Computed values

We ran LAK on Au2Na (Fd-3m, cubic) (r2SCAN structure) and found that its mean Fermi velocity is 10.7 ×10⁵ m/s. We ran DFT (PBEsol) on YIr3 (R-3m) (r2SCAN structure) and found that its mean Fermi velocity is 2.67 ×10⁵ m/s. When Ba2P3Pd (P21/c, monoclinic) (r2SCAN structure, axes a < b < c) is calculated with r2SCAN with spin–orbit coupling (remark: without dispersion, so weakly bound layers or chains may lie too far apart), the mean Fermi velocity is 3.01 ×10⁵ m/s. When Ir2Lu5 (C2/c, monoclinic) (r2SCAN structure, axes b < c < a) is calculated with DFT (PBEsol), the mean Fermi velocity is 2.17 ×10⁵ m/s. We ran DFT (PBEsol) on rubidium graphite (Fddd, orthorhombic) (r2SCAN structure, axes a < b < c) and found that its mean Fermi velocity is 6.64 ×10⁵ m/s. We ran hybrid DFT (HSE06) on Heusler Au2InZr (r2SCAN structure) and found that its mean Fermi velocity is 9.48 ×10⁵ m/s. When Lu5Si3 (P63/mcm, hexagonal) (r2SCAN structure) is calculated with hybrid DFT (HSE06), the mean Fermi velocity is 3.71 ×10⁵ m/s. When IrLaSi3 (I4mm, tetragonal) (r2SCAN structure) is calculated with hybrid DFT (HSE06), the mean Fermi velocity is 7.44 ×10⁵ m/s. When Nb3Ir (Pm-3n) (r2SCAN structure) is calculated with hybrid DFT (HSE06), the mean Fermi velocity is 6.62 ×10⁵ m/s. We ran LAK on Ni2Si2Y (I4/mmm, tetragonal) (r2SCAN structure) and found that its mean Fermi velocity is 5.32 ×10⁵ m/s. We ran DFT (PBEsol) on NbPRh (Pnma, orthorhombic) (r2SCAN structure, axes b < a < c) and found that its mean Fermi velocity is 2.88 ×10⁵ m/s. When LaRhGe3 (I4mm) (r2SCAN structure) is calculated with hybrid DFT (HSE06), the mean Fermi velocity is 7.48 ×10⁵ m/s. We ran r2SCAN with spin–orbit coupling on Au4KSn2 (I-4c2, tetragonal) (r2SCAN structure) and found that its mean Fermi velocity is 8.02 ×10⁵ m/s. We ran DFT (r2SCAN) on NiPdSi (P-62m, hexagonal) (r2SCAN structure) and found that its mean Fermi velocity is 5.53 ×10⁵ m/s. We ran hybrid DFT (HSE06) on TaBe3 (R-3m) (r2SCAN structure) and found that its mean Fermi velocity is 5.76 ×10⁵ m/s. We ran DFT (PBEsol) on YPd5Al2 (I4/mmm) (r2SCAN structure) and found that its mean Fermi velocity is 6.67 ×10⁵ m/s.